| formula | space group | method | remark | result | experiment |
|---|---|---|---|---|---|
| cubic boron monophosphide | - | DFT (LDA) | - | ω_max(Γ) with LO-TO splitting 829 cm⁻¹; longitudinal-optical (LO) phonon frequency at the Brillouin zone center 829 cm⁻¹ | zone-centre LO phonon = 829 cm⁻¹ (zincblende) |
| rhombohedral chromic bromide | - | DFT-r2SCAN | with HSE06's ε∞ | ω_max(Γ) with LO-TO splitting 311 cm⁻¹ | - |
| cadmium monoxide | No. 225 | DFT-HSE06 | - | ω_max(Γ) with LO-TO splitting 471 cm⁻¹; longitudinal-optical (LO) phonon frequency at the Brillouin zone center 471 cm⁻¹ | zone-centre LO phonon = 65.5 meV |
| orthorhombic aluminium tungstate | - | PBE+D3 | D3 may have made this false | ω_max(Γ) with LO-TO splitting 1032 cm⁻¹ | - |
| NaCl-type sodium bromide | - | revPBE | - | ω_max(Γ) with LO-TO splitting 186 cm⁻¹; longitudinal-optical (LO) phonon frequency at the Brillouin zone center 186 cm⁻¹ | zone-centre LO phonon = 26.2 meV (300 K) |
| orthorhombic potassium tetrathioantimonate | - | r2SCAN+rVV10 | - | ω_max(Γ) with LO-TO splitting 388 cm⁻¹ | - |
| halite (common salt) | - | DFT-PBE | - | ω_max(Γ) with LO-TO splitting 246 cm⁻¹; longitudinal-optical (LO) phonon frequency at the Brillouin zone center 246 cm⁻¹ | zone-centre LO phonon = 264 cm⁻¹ (rock-salt, single crystal, from assignment of second-order Raman spectra) |
| rock-salt rubidium bromide | - | DFT-r2SCAN | - | ω_max(Γ) with LO-TO splitting 124 cm⁻¹; longitudinal-optical (LO) phonon frequency at the Brillouin zone center 124 cm⁻¹ | zone-centre LO phonon = 3.804 THz |
| barium manganese trioxide | No. 186 | revPBE+D3 | - | ω_max(Γ) with LO-TO splitting 658 cm⁻¹ | - |
| rock-salt lithium hydride | - | RPBE | - | ω_max(Γ) with LO-TO splitting 1066 cm⁻¹; longitudinal-optical (LO) phonon frequency at the Brillouin zone center 1066 cm⁻¹ | zone-centre LO phonon = 1120 cm⁻¹ (natural Li, infrared reflectivity) |
| rock-salt titanium(III) nitride | No. 225 | DFT-PBEsol | the same as without the splitting, since it is a metal in PBEsol | ω_max(Γ) with LO-TO splitting 536 cm⁻¹ | - |
| rock-salt AgF | Fm-3m | vdW-DF2 | the same as without the splitting, since it is a metal in vdW-DF2 | ω_max(Γ) with LO-TO splitting 158 cm⁻¹ | zone-centre LO phonon = 9.6 THz (NaCl structure) |
| zinc tungsten oxide | No. 13 | PBEsol, harmonic, on the crystal relaxed again in that | - | ω_max(Γ) with LO-TO splitting 880 cm⁻¹ | - |
| KEuGeS4 | No. 4 | r2SCAN+rVV10, harmonic | the same as without the splitting, since it is a metal in r²SCAN+rVV10 | ω_max(Γ) with LO-TO splitting 408 cm⁻¹ | - |
| alpha-sodium tetrathioantimonate | - | RPBE | - | ω_max(Γ) with LO-TO splitting 377 cm⁻¹ | - |
| Nb2CAs MAX phase | No. 194 | r2SCAN0 | the same as without the splitting, since it is a metal in r²SCAN0 | ω_max(Γ) with LO-TO splitting 624 cm⁻¹ | - |